First-principles data

Within r²SCAN + a Boltzmann size-effect model, ZrNi2Al5 (space group I4/mmm) ((101) top surface, current along [010], single crystal with fully diffuse surfaces) (remark: not checked against measurements; its bulk resistivity comes from a calculation that missed its lab check) is found to have a line resistivity at 295 K (5 nm CD, aspect ratio 1) of 34.1 μΩ-cm, a line resistivity at 295 K (10 nm CD, aspect ratio 1) of 22.6 μΩ-cm and a line resistivity at 295 K (20 nm CD, aspect ratio 1) of 16.6 μΩ-cm.

A Sn atom occupying a Zn lattice site in wurtzite ZnO (charge +1, spin 1/2, about C3v symmetry, nucleus: O with 4 Zn at 1.97 to 2.02 Å, 3.17 Å from the atom with the most spin) was studied in HSE (remark: probably depends on the cell's size), where its ¹⁷O A_iso equals -30.9 MHz, its ¹⁷O axial hyperfine parameter b with A∥ = a + 2b equals -1.52 MHz, its ¹⁷O quadrupole coupling constant equals 0.28 MHz, its η_Q equals 0.00, its atomic spin population (Voronoi partitioning) equals 0.016 electrons and its net s-electron spin within the atom's projector augmented-wave sphere equals 0.003 electrons.

An O atom (bonded to 1 In, 1 Ga and 2 Zn; 2.61 Å from the defect) at interstitial H (charge -1; as H on metal; nearest metals Ga at 1.6 Å, Zn at 1.8 Å, Zn at 2.9 Å, Ga at 3.1 Å and Zn at 3.5 Å) in amorphous InGaZnO4 (a-InGaZnO4) was studied in HSE06 on r²SCAN geometries (remark: such values missed their lab check; a learned potential made the glass; usually not the lowest form at this charge; includes a lasting rearrangement of the glass), where its ¹⁷O quadrupolar coupling constant C_Q equals -1.63 MHz.

ZrP2 (space group Pnma, #62) (crystal structure from r2SCAN, cell edges b, a, c in order of increasing length) was studied in LAK + Boltzmann transport with a constant mean free path (remark: the same calculation in r2SCAN missed its lab check; the mean Hall coefficient's sign depends on the scattering that is assumed; so anisotropic that a polycrystal's value can lie far from the mean), where its 295 K ordinary Hall coeff. (low field, B along a, − for electrons, + for holes) equals 24.4 ×10⁻¹⁰ m³/C, its initial slope dρ_H/dB of the ordinary Hall resistivity for B ∥ b at 295 K (negative if electron-like) equals -35.2 ×10⁻¹⁰ m³/C, its R_H (ordinary, B → 0, B ∥ c, T = 295 K, negative if electron-like) equals 2.35 ×10⁻¹⁰ m³/C and its orientation-averaged normal Hall coefficient at 295 K (low field, negative for n-type conduction) equals -2.82 ×10⁻¹⁰ m³/C.

An ordered monolayer of the thiol C7H8S (R-SH → RS* + ½ H2, R = benzyl) on bare (111)-oriented copper surface (coverage 5.21 molecules nm⁻², 2 per surface cell) was studied in rev-vdW-DF2 (remark: this kind of calculation missed its lab check; without the metal adatoms that real thiolates bind; such changes were mostly too negative), where its overlayer-induced change in work function ΔW equals -1.29 eV.

Within RPBE//r²SCAN+rVV10, the reaction N-SiH(NMe2)2* + NH3 → N-SiH(NH2)(NMe2)* + HNMe2 (co-reactant's ligand exchange; following N-H* + SiH(NMe2)3 → N-SiH(NMe2)2* + HNMe2; the grafted Si is bonded to one NH of the surface) on β-Si3N4 (0001) surface with NH2 and NH densities of 6.0 and 6.0 nm⁻², respectively (cell cross-section 1.50 nm² parallel to the surface) (remark: not checked against measurements) is found to have an adsorption energy of the reactant before it reacts (negative values mean binding) of -0.01 eV, an overall reaction energy, from separated reactants to separated products of -0.21 eV, an overall reaction energy at the best site found, separated reactants to separated products of -0.32 eV, a reaction energy ΔE, separated reactants → adsorbed products (before desorption) of -0.01 eV and a desorption energy of the gas-phase product of -0.20 eV.

Within rev-vdW-DF2 on r²SCAN+rVV10 geometries, one H2O molecule in P-doped amorphous SiO2 (PSG) with eight Si atoms for every P atom (simulation cell Si32P4O74) (at the minimum-energy site of one simulation cell, centre 2.3 Å from the closest atom of the guest-free glass, closest contact H···O = 2.00 Å) (remark: not checked against measurements; the glass is a bond-switching model) is found to have a ΔE_sol (free gas → dissolved state, negative if exothermic) of -0.44 eV.

Within r²SCAN + defect scattering theory, Ta on Mo's site in Mo (space group Im-3m) (remark: spin-orbit coupling would change it) is found to have a dρ_0/dc (c → 0) of 0.306 μΩ cm per at.%.

the aqueous equilibrium [Ni(H2O)6]²⁺ + CH3O3S⁻ ⇌ [Ni(CH3O3S)(H2O)5]⁺ + H2O (ligand, in any protonation state: methanesulfonate) was studied in ωB97M-V/SMD//B3LYP-D4 with no outer waters (remark: this method missed its lab check; the method's mean absolute error on like measurements is 8.1 log units), where its base-10 logarithm of the binding constant K at 25 °C equals 3.1 and its standard Gibbs free energy change for the reaction at 25 °C equals -17.9 kJ/mol.

Within harmonic transition-state theory on optB88-vdW//rev-vdW-DF2, the reaction Al(CH3)* + H* → Al* + CH4* on Al-terminated θ-CuAl2(001) (remark: the same calculation in rev-vdW-DF2 missed its lab check on barriers; a lower minimum lies just before the saddle) is found to have a 200 °C forward rate constant per site at unit coverages, log10(k/s⁻¹) of -3.3, a 300 °C forward rate constant per site at unit coverages, log10(k/s⁻¹) of -0.6 and a 400 °C forward rate constant per site at unit coverages, log10(k/s⁻¹) of 1.3.

Within HSE, a Zr atom occupying an In lattice site in zincblende InAs (space group F-43m, #216) (remark: this method missed its lab check) is found to have a highest thermodynamically stable charge state of 1 e and a lowest thermodynamically stable charge state of 0.00 e.

Within r²SCAN, Sb-substituted SiGe (F-43m, 0.926% Sb occupancy on the Ge site, 2.2×10²⁰ cm⁻³) (ordered alloy, neutral dopants in a periodic supercell, undoped r2SCAN lattice parameters, without SOC) (remark: not checked against measurements) is found to have a number of delocalised electrons contributed per dopant of 1.